1. CuAu-ordered CuInSe2, ε_biax = +3% in the (001) plane: r²SCAN strain energy per atom 8.184 meV atom⁻¹, avg. in-plane stress (+ = tension) 1.819 GPa
2. PbCdSnS3 (P3m1), ε_biax = +0.75% in the (0001) plane: LDA strain energy per atom 0.722 meV atom⁻¹, avg. in-plane stress (+ = tension) 0.731 GPa
3. Mg2Y2LuIn (P-3m1), ε_biax = -1.5% in the (0001) plane: BLYP atomic volume 26.6 Å³/atom
4. YIrCoO6 (P312): MACE-MPA-0 (machine-learned potential) (remark: not the ground state; without LO-TO splitting) highest optical phonon frequency at Γ 657 1/cm
5. Ti3V3C2N4 (P3m1): r²SCAN atomic volume 9.2 Å³/atom
6. BiIn3Te6 (R3m): TASK density of states within about 0.2 eV of the Fermi energy 0.128 states/eV per atom
7. Cd2HgZnSe3S (Pmm2): MACE-MPA-0 (machine-learned potential) atomic volume 27.5 Å³/atom
8. SiSSe (Ima2), pressure: 2 GPa: rVV10 atomic volume 24.0 Å³/atom
9. LiLuC2O6 (R-3), +2.4% uniaxial strain along [0001]: GGA-PBEsol static dielectric constant ε_0 12.6
10. Zn2AlGa3O8 (R-3m): GGA-PBEsol mean electronic dielectric constant ε_∞ 4.047, n_avg (long-wavelength limit, mean over directions) 2.012, double refraction (n_e − n_o) -0.022
11. Be2Mg2Se3S (Cm): AK13 effective mass of electrons 0.61 m₀
12. Y2C (Cmcm): r²SCAN density ρ 4.454 g cm⁻³, mean nearest-neighbour distance 2.438 angstrom, lattice constant a 3.571 angstrom, unit-cell edge length b 15.50 angstrom, c 5.113 angstrom, closest interatomic contact involving yttrium 2.410 angstrom